First-principles data

## TiTe3 [P4/mmm]
r²SCAN results
volume per atom: 29 Å³/atom

## BYNO (Ba2YNbO6) [Fm-3m], +1% strain along [111], no Poisson relaxation
GLLB-SC results
remark: doubtful
directional harmonic mean hole mass ⟨1/mh*⟩⁻¹: 1.660 m₀

## AuInPdZr [F-43m], +2% (111) biaxial strain, out-of-plane dimension fixed
r2SCAN-L results
DOS near EF (about ±0.2 eV): 0.471 states/eV per atom
⟨vF⟩: 5.576 10⁵ m/s
E_strained − E_unstrained: 13.36 meV atom⁻¹
⟨σ∥⟩ (tension positive): 5.505 GPa

## C14H8S6 [P21/c], at 2 gigapascals
r2SCAN+D4 results
average electron effective mass: 1.86 m₀

## D019 Fe3Ge [P63/mmc], -3.6% (0001) biaxial strain, out-of-plane dimension fixed
PBEsol results
net spin moment: 1.3 Bohr magnetons per atom
lab value: unstrained Fe3Ge (ε (hexagonal), P63/mmc): saturation moment per atom 1.65 μB

## Ni2Ge [P-62m], -2% biaxial strain in the (0001) plane
SG4 results
DOS near EF (about ±0.2 eV): 0.360 states/eV per atom

## NbSeTe3W [P3m1], +0.75% shear, axes [1-100] and [11-20]
r2SCAN+rVV10 results
average nearest-neighbor distance: 2.715 Å
d_min(W–first shell): 2.587 Å
largest W–ligand distance in the first coordination shell: 2.729 Å

## Cd4MgSTe4 [Cm]
PET-OMAD-S (machine-learned potential) results
wavenumber of the lowest-lying optical phonon at the Brillouin zone centre (negative if imaginary): 31.36 cm^-1

## AgCNO [P21/m]
HSE06+D3 results
theoretical electronic band gap: 4.5 eV

## TiS2 [Pa-3]
LDA results
DOS near EF (about ±0.4 eV): 0.648 states/eV per atom
energy difference ΔE with respect to the octahedral 1T phase: 294.2 meV atom⁻¹
G_VRH: 35.34 GPa
VRH Young's modulus: 96.58 GPa
Poisson's ratio from the Hill-averaged bulk and shear moduli: 0.366
polycrystalline P-wave velocity: 6.791 km/s

## USi2 [Cmmm]
PBEsol results
DOS near EF (about ±0.2 eV): 0.928 states/eV per atom

## Ir2Ni6PdRu3 [Pmm2], with the lattice vectors of Fe3Ir2PdNi6
r²SCAN results
theoretical electronic band gap: 0.0 eV